DFT results

r2SCAN run on Sr₃Ag₃Al₈ (Immm) finished: colour CIELAB (L*) = 81, colour CIELAB (a*) = 0.00, colour CIELAB (b*) = -1, colour CIELAB (C*) = 1
r2SCAN run on CoNi₂B (Cmcm) finished: colour CIELAB (L*) = 80, colour CIELAB (a*) = 4, colour CIELAB (b*) = 7, colour CIELAB (C*) = 8
r2SCAN run on SrCu₂Au₄ (I4/mmm) finished: colour CIELAB (L*) = 82, colour CIELAB (a*) = 4, colour CIELAB (b*) = 6, colour CIELAB (C*) = 7
r2SCAN run on CrRhAl5 (P4/mmm) finished: colour CIELAB (L*) = 77, colour CIELAB (a*) = -1, colour CIELAB (b*) = 4, colour CIELAB (C*) = 4
r2SCAN run on Ga₃Ge (P4/mmm) finished: colour CIELAB (L*) = 95, colour CIELAB (a*) = 1, colour CIELAB (b*) = -2, colour CIELAB (C*) = 2
r2SCAN run on La₂ScRh₄As₃ (P-4m2) finished: colour CIELAB (L*) = 73, colour CIELAB (a*) = 3, colour CIELAB (b*) = -6, colour CIELAB (C*) = 6
r2SCAN run on Ca3LaPt8 (P3m1) finished: colour CIELAB (L*) = 77, colour CIELAB (a*) = 1, colour CIELAB (b*) = 4, colour CIELAB (C*) = 4
r2SCAN run on ZrAgInGa (Pmmm) finished: colour CIELAB (L*) = 78, colour CIELAB (a*) = -2, colour CIELAB (b*) = -1, colour CIELAB (C*) = 3
r2SCAN run on LaPt₃Sb (I4mm) finished: colour CIELAB (L*) = 76, colour CIELAB (a*) = -6, colour CIELAB (b*) = 3, colour CIELAB (C*) = 6
r2SCAN run on YMg₂Pd₄In (R-3m) finished: colour CIELAB (L*) = 80, colour CIELAB (a*) = 3, colour CIELAB (b*) = 15, colour CIELAB (C*) = 16
r2SCAN+rVV10 run on Ba3InO (Pm-3m) finished: colour CIELAB (L*) = 67, colour CIELAB (a*) = 1, colour CIELAB (b*) = 2, colour CIELAB (C*) = 2
r2SCAN run on Ti₂NbRu₃ (P4/mmm) finished: colour CIELAB (L*) = 81, colour CIELAB (a*) = -1, colour CIELAB (b*) = -4, colour CIELAB (C*) = 4
r2SCAN run on Ca₂YScSe₄ (P2/m) finished: colour CIELAB (L*) = 35, colour CIELAB (a*) = 21, colour CIELAB (b*) = -5, colour CIELAB (C*) = 22
r2SCAN+rVV10 run on CaSn2Bi (P4/mmm) finished: colour CIELAB (L*) = 91, colour CIELAB (a*) = -1, colour CIELAB (b*) = 4, colour CIELAB (C*) = 4
r2SCAN run on Ba₂Pd₃CuSb₄ (P-4m2) finished: colour CIELAB (L*) = 65, colour CIELAB (a*) = 18, colour CIELAB (b*) = 0.00, colour CIELAB (C*) = 18
r2SCAN run on Nb3Be3Ga2 (Cmcm) finished: colour CIELAB (L*) = 76, colour CIELAB (a*) = 0.00, colour CIELAB (b*) = 3, colour CIELAB (C*) = 3